Within HSE12s+SOC, Sb2AsS2 (C2/m) (at p = 2 GPa) is found to have a computed smallest direct gap of 0.569 eV.

Within HSE03, Al5N2P3 (R3m) is found to have a computed smallest direct gap of 0.413 eV, a hole effective mass (harmonic mean over directions) of 0.395 mₑ, a shear modulus (VRH average) of 58.91 GPa, a Hill-averaged Young's modulus of 150.4 GPa, an elastic stiffness constant C11 of 188.1 GPa and an elastic stiffness constant C12 of 66.26 GPa.

Within DSH, RbCsSbF5 (Amm2) (+1.6% biaxial (100) strain at constant perpendicular cell length) is found to have a computed smallest direct gap of 8.643 eV.

chalcopyrite-type CuPN2 (ε = +2.4% along [001], all other strain components zero) was studied in HSE06, where its computed smallest direct gap equals 3.821 eV.

GeSi9 (I-4) was studied in GFN1-xTB (tight binding), where its computed smallest direct gap equals 0.887 eV.

AuNCO (Cmcm) (in the AgNCO lattice) was studied in vdW-DF2 (remark: doubtful: it relaxed to a cell whose proportions differ from the given one's by over 8%), where its computed smallest direct gap equals 0.966 eV.

Within evGW@r2SCAN, Ba2GaVO6 (Fm-3m) is found to have a computed smallest direct gap of 3.717 eV.

CdZn2S3 (P3m1) (+1.6% biaxial strain in the (11-20) plane) was studied in PBE0@PBE, where its computed smallest direct gap equals 3.128 eV.

Ga2Se2Te (I41md) (-3% (110) biaxial strain) was studied in r2SCANh, where its computed smallest direct gap equals 2.567 eV, its strain energy Es equals 8.310 meV atom⁻¹ and its avg. in-plane stress (+ = tension) equals -1.609 GPa.

Within HSE06, AlGaBeSe4 (I-4) (+0.8% (001) biaxial strain) is found to have a computed smallest direct gap of 2.716 eV, a strain energy Es of 0.710 meV atom⁻¹ and an avg. in-plane stress (+ = tension) of 0.625 GPa.

Within HSEsol, CsMgAgO2 (Cmme) is found to have a computed smallest direct gap of 2.473 eV.

Within r2SCAN50, Al3InP3N (P3m1) is found to have a computed smallest direct gap of 2.414 eV.

Within DD-RSH-CAM, AlB2N3 (P3m1) is found to have a computed smallest direct gap of 6.684 eV.

Within WC, Na4HgSb2 (R-3m) is found to have a computed smallest direct gap of 0.791 eV.

Hg2SnMgS4 (Cm) was studied in HISS (remark: doubtful), where its computed smallest direct gap equals 1.596 eV.

NbSc2KO6 (C2/m) was studied in HSE06, where its computed smallest direct gap equals 4.950 eV.

CaRaBaSO6 (F-43m) was studied in PBEsol, where its computed smallest direct gap equals 3.057 eV.

Al2Li2Se3Te (C2) was studied in r2SCANh+SOC, where its computed smallest direct gap equals 3.534 eV.

Within optB88-vdW, Cs2GeCl5I (I4mm) (-0.75% (110) biaxial strain) is found to have a computed smallest direct gap of 1.021 eV.

HfZrO4 (P-4m2) (at 5 GPa) was studied in GLLB-SC, where its computed smallest direct gap equals 7.538 eV.

Ba3Sb2O8 (R-3m) (-2.4% (0001) biaxial strain) was studied in DSH, where its computed smallest direct gap equals 6.504 eV.

Within DD-r2SCANH, Pt2CaBaO6 (Amm2) is found to have a computed smallest direct gap of 2.616 eV.

Within evGW@r2SCAN, Ga2AlPSb2 (Imm2) (on the lattice of Ga2AlPAs2) is found to have a computed smallest direct gap of 1.175 eV.

Zn4CdSe2Te3 (R3m) was studied in HSE06, where its computed smallest direct gap equals 1.525 eV.